Simulation summary

[B2GP-PLYP-D3(BJ)//ωB97X-D3(BJ)] F atom loss from gaseous CFCl3 to form CCl3 (remark: not checked against measurements): bond dissociation energy at 0 K = 4.38 eV
[PBE0-D3(BJ)//ωB97X-D3(BJ)] gas-phase dissociation Ga(allyl)2 → Ga(allyl) + allyl (remark: not checked against measurements): bond dissociation energy at 0 K = 0.60 eV
[ωB97M-V//ωB97X-D3(BJ)] gas-phase dissociation InMe(OH)2 → In(OH)2 + CH3 (remark: not checked against measurements): bond dissociation energy at 0 K = 2.69 eV
[CCSD(T)//ωB97X-D3(BJ)] gas-phase dissociation GeMe(NH2)3 → GeMe(NH2)2 + NH2 (remark: not checked against measurements): bond dissociation energy at 0 K = 3.84 eV
[r²SCAN-D4//ωB97X-D3(BJ)] gas-phase dissociation BMeCl → BMe + Cl (remark: not checked against measurements): bond dissociation energy at 0 K = 4.52 eV
[r²SCAN-D4//ωB97X-D3(BJ)] the gas-phase dissociation GeCl3(dmp) → GeCl2(dmp) + Cl, dmp: 3-dimethylaminopropyl (remark: not checked against measurements): bond dissociation energy at 0 K = 3.63 eV
[PBE0-D3(BJ)//ωB97X-D3(BJ)] the gas-phase dissociation SbCl3(NH3) → SbCl2(NH3) + Cl (remark: not checked against measurements): bond dissociation energy at 0 K = 3.45 eV
[r²SCAN-D4//ωB97X-D3(BJ)] Cl atom loss from gaseous Si(SiH3)Cl to form Si(SiH3) (remark: not checked against measurements): bond dissociation energy at 0 K = 4.29 eV
[B2GP-PLYP-D3(BJ)//ωB97X-D3(BJ)] gas-phase dissociation WCl5(SMe2) → WCl5 + Me2S (remark: not checked against measurements): bond dissociation energy at 0 K = 1.13 eV
[r²SCAN-D4//ωB97X-D3(BJ)] gas-phase dissociation GaMe(NCO) → Ga(NCO) + CH3 (remark: not checked against measurements): bond dissociation energy at 0 K = 0.94 eV
[PBE0-D3(BJ)//ωB97X-D3(BJ)] the gas-phase dissociation BuPO3H2 → nBu + PO(OH)2, parent molecule: butylphosphonic acid (remark: not checked against measurements): bond dissociation energy at 0 K = 3.77 eV
[r²SCAN-D4//ωB97X-D3(BJ)] gas-phase dissociation 4-MeC6H4NH2 → C7H8N (SMILES Cc1ccc([NH])cc1) + H, parent molecule: 4-methylaniline (remark: not checked against measurements): bond dissociation energy at 0 K = 3.64 eV